Calculated properties

Formula, System, Functional, Remark, Result
fluorinated In2O3(111) surface of the bixbyite phase at a F coverage of 10.1 nm⁻², "etch step *InF4 + *O + HF(g) + HF(g) → *InF4-F + *O-H + HF(g) (HF splitting its H-F bond over InF4 and O, with a second HF as the proton's relay), surface unit cell of 1.78 nm²", ωB97M-V//r2SCAN+rVV10, "not checked against measurements; the surface has many forms, and lower ones may exist", "net reaction energy including product desorption, relative to the separated reactants -0.90 eV; E(adsorbed products) − E(separated reactants) -1.65 eV; desorption energy of the volatile product 0.76 eV"
Cu2O(100) slab with 5.6 bridge-bonded OH per nm² (native Cu oxide model), "reaction O-[C6H11]* + HfCl4 → O-HfCl3* + [C6H11]Cl at a full inhibitor layer of 3-hexyne (bound by hexyne + H* → C6H11*; 2.8 per nm²), less one molecule per cell,, 1.43 nm² surface unit cell", r2SCAN+rVV10, "not checked against measurements; a surface atom is drawn up, over an unknown barrier; other bonds change too", energy of the separated products relative to the separated reactants 1.56 eV
scission of surface-bound HCOOH into surface-bound HCO and OH on Rh(211), -, rev-vdW-DF2, not checked against measurements, energy of reaction with all species adsorbed separately -0.54 eV
*Ta(NH)I4 → *Ta(HI)NI3 on ε-TaN(10-11) (N-terminated), -, optB88-vdW//rev-vdW-DF2, this method puts whole depositions too far uphill, energy of reaction with all species adsorbed separately 2.18 eV
elementary step SiH2Br* → SiH2* + Br* on Si-terminated MoSi2(10-11) (hexagonal phase), -, rev-vdW-DF2, not checked against measurements; the surface itself rearranges, energy of reaction with all species adsorbed separately -0.71 eV
reaction Ti(N(CH3)2)* + H* → Ti* + HN(CH3)2* on Al-terminated Al3Ti(110), -, rev-vdW-DF2, this method puts whole depositions too far uphill; the program warned about an electronic state, energy of reaction with all species adsorbed separately 0.57 eV
amorphous Ta2O5 with 4.7 OH/nm², "reaction OH* + EtOH → OEt* + H2O (EtOH = ethanol), 1.27 nm² surface unit cell", r2SCAN+rVV10, not checked against measurements; one patch of a glass that a learned potential made; the slab has a lower form, "final-state energy with products adsorbed, relative to reactants at infinite separation -0.96 eV; energy of the separated products relative to the separated reactants -0.31 eV; E_des of the gaseous product 0.65 eV"
reaction OH* → H* + O* on Co/Si-terminated CoSi(100) precovered with 15.4 Si per nm², 1.17 nm² surface supercell, RPBE//rev-vdW-DF2, "not checked against measurements; the surface itself rearranges; the layer rearranges into a higher form than its reference, and a lower one may exist", energy of reaction with all species adsorbed separately -0.47 eV
reaction Ni(cyclo[CCHCHCHCH])(Cp)* → Ni(Cp)* + cyclo[CCHCHCHCH]* on Si-terminated NiSi2(111), -, r2SCAN+rVV10//rev-vdW-DF2, this method puts whole depositions too far uphill, energy of reaction with all species adsorbed separately -0.89 eV
"loss of one H atom from adsorbed CH2OH to the surface, forming CHOH* and H*, on Si-terminated Mo5Si3(110)", -, r2SCAN+rVV10//rev-vdW-DF2, not checked against measurements, energy of reaction with all species adsorbed separately -0.01 eV
the reaction TaBr5* + AlH3* → AlH3Br* + TaBr4* on Al-terminated Al3Ta(110), -, r2SCAN+rVV10//rev-vdW-DF2, this method puts whole depositions too far uphill, energy of reaction with all species adsorbed separately -0.97 eV
step in which adsorbed Ir(CH2CHCH2)(CO)3 and adsorbed O react to give adsorbed Ir(CH2CHCH)(CO)3 and adsorbed OH on Ir(111), -, rev-vdW-DF2, this method puts whole depositions too far uphill; a bond is so stretched that an adsorbate may be little more than its pieces; a ligand is bound by another atom than usual, energy of reaction with all species adsorbed separately 0.29 eV
Si(111) whose top-layer Si atoms each carry one H, "etch step (*Si)GeHCl2 → *SiCl + GeHCl(g) (GeHCl leaving), surface unit cell of 1.15 nm²", HSE06-D3(BJ)//r2SCAN+rVV10, r2SCAN+rVV10 missed its lab check on desorption, energy of reaction with the products at infinite separation 1.58 eV; desorption energy of the volatile product 0.67 eV
"Si0.5Ge0.5(100)-(2×1), with one H on each dimer atom", "etch step (*Ge)2(*GeH)SiH + F2(g) → (*Ge)2SiHF + *GeHF (F2 breaking the Si-Ge dimer bond), at a site where one Si atom starts bonded to H at 1.49, Ge at 2.38, Ge at 2.39, Ge at 2.44 Å, 1.22 nm² cell", RPBE//r2SCAN+rVV10, not checked against measurements; one random arrangement of the alloy, E(product) − E(separated reactants) -6.18 eV; minimum ΔE_rxn over the sites sampled (separated reactants → product) -6.31 eV
acetylacetonate detachment step on Al–Rh-terminated RhAl(110) (Al(N(CH3)2)2(acac)* → Al(N(CH3)2)2* + acac*), acac: acetylacetonate, rev-vdW-DF2, this method puts whole depositions too far uphill, energy of reaction with all species adsorbed separately 0.37 eV
the reaction Me-amd* → CH3CNCH3* + CH3N* on Si-terminated IrSi(011) (axes b < a < c), "Me-amd: N,N'-dimethylacetamidinate", r2SCAN+rVV10//rev-vdW-DF2, not checked against measurements, energy of reaction with all species adsorbed separately 0.46 eV